DFT results

With DFT-LDA, we obtain for ordered PbSn$_3$Se$_{3.5}$S$_{0.5}$ (space group Cm) (remark: doubtful: it includes the strain energy of another functional's geometry) an energy of mixing ΔE$_{mix}$ (reference states: PbSn$_3$S$_4$ and PbSn$_3$Se$_4$, both in space group Pm) of 4.434 meV atom⁻¹.